compound	symmetry	method	result
KBBr4	Pmn21	r2SCAN+rVV10	nearest-neighbour bond length d(B–Br) 2.03 Å; nearest-neighbour bond length d(K–Br) 3.19 Å
K3BP2	C2/c	r2SCAN+rVV10	nearest-neighbour bond length d(B–P) 1.77 Å; nearest-neighbour bond length d(K–B) 3.03 Å
La3SbO4Cl4	Pmm2	r2SCAN	nearest-neighbour bond length d(Sb–O) 2.09 Å; nearest-neighbour bond length d(La–O) 2.39 Å; nearest-neighbour bond length d(La–Cl) 3.05 Å
AgAl5S8	F-43m	r2SCAN	nearest-neighbour bond length d(Al–S) 2.33 Å; nearest-neighbour bond length d(Ag–S) 2.40 Å
La4Pd2In5	P2/m	r2SCAN	shortest Pd–Pd distance 2.90 Å; nearest-neighbour bond length d(La–Pd) 3.01 Å; shortest In–In distance 3.02 Å; nearest-neighbour bond length d(Pd–In) 3.02 Å
Co2Pd3Pt	C2/m	r2SCAN	nearest-neighbour bond length d(Co–Pd) 2.52 Å; nearest-neighbour bond length d(Co–Pt) 2.55 Å
K3Y2PaTe6	C2/m	r2SCAN+rVV10	nearest-neighbour bond length d(Y–Te) 3.10 Å; nearest-neighbour bond length d(Pa–Te) 3.15 Å; nearest-neighbour bond length d(K–Te) 3.45 Å
HfFe6Al6	Immm	r2SCAN	shortest Fe–Fe distance 2.46 Å; nearest-neighbour bond length d(Fe–Al) 2.51 Å; nearest-neighbour bond length d(Hf–Al) 2.84 Å
MgAs2S4	C2/m	r2SCAN+rVV10	nearest-neighbour bond length d(As–S) 2.20 Å; nearest-neighbour bond length d(Mg–S) 2.55 Å
V2RuIr	Amm2	r2SCAN	nearest-neighbour bond length d(V–Ir) 2.54 Å; nearest-neighbour bond length d(V–Ru) 2.54 Å; shortest V–V distance 2.54 Å
Sr2BiTaO6	C2/m	r2SCAN	nearest-neighbour bond length d(Ta–O) 1.99 Å; nearest-neighbour bond length d(Bi–O) 2.33 Å; nearest-neighbour bond length d(Sr–O) 2.49 Å
Sr3IrAu	C2/m	r2SCAN	shortest Ir–Ir distance 2.43 Å; nearest-neighbour bond length d(Sr–Ir) 2.91 Å; nearest-neighbour bond length d(Sr–Au) 3.19 Å